Task: estimate the r2SCAN+rVV10 result for ordered Mg0.6Zn0.4O (space group R-3m) (at 4 GPa).
Answer: hole mass (harmonic mean over directions) 1.216 m_e

Q: What does PBEsol give for Ga4Al3As7 (space group R3m) (14% unlike-species pairs, R3m ordering)?
A: The hole mass (harmonic mean over directions) is 0.138 m_e.

Task: estimate the PBE result for NaSr3BiO6 (space group R-3c) (-1.2% uniaxial strain along [1-100]) (remark: doubtful).
Answer: hole mass (harmonic mean over directions) 2.452 m_e

Task: estimate the PBEsol result for Rb2GeSe3 (space group C2/m) ((001) plane strained biaxially by -1.5%).
Answer: hole mass (harmonic mean over directions) 1.494 m_e, energy relative to the unstrained cell 1.447 meV/atom and mean in-plane stress, positive in tension -0.442 GPa

Task: estimate the PBE result for GeF2 (space group P2_12_12_1) ((100) plane strained biaxially by +1%).
Answer: hole mass (harmonic mean over directions) 2.376 m_e

Task: estimate the PBE result for ordered PbS0.5Se0.5 (space group P-4m2) (remark: doubtful).
Answer: hole mass (harmonic mean over directions) 0.575 m_e

Q: What does PBE give for InGaAlN3 (space group Cm) ((010) plane strained biaxially by +1.2%)?
A: The hole mass (harmonic mean over directions) is 0.433 m_e, the energy relative to the unstrained cell is 3.490 meV/atom and the mean in-plane stress, positive in tension is 3.773 GPa.

Q: What does r2SCAN give for AgHg2GaS4 (space group Pmn21)?
A: The hole mass (harmonic mean over directions) is 0.267 m_e.

Task: estimate the PBEsol+U result for cubic CaTiO3 (space group Pm-3m) (remark: doubtful).
Answer: hole mass (harmonic mean over directions) 1.132 m_e

Q: What does PBEsol give for InVO4 (space group I4_1/a) (remark: doubtful)?
A: The hole mass (harmonic mean over directions) is 1.852 m_e.

Q: What does revTPSS give for Pb2CaMoO6 (space group Fm-3m) (remark: doubtful)?
A: The hole mass (harmonic mean over directions) is 1.887 m_e.

Q: What does r2SCAN give for WSe3 (space group P-42_1m)?
A: The hole mass (harmonic mean over directions) is 1.558 m_e.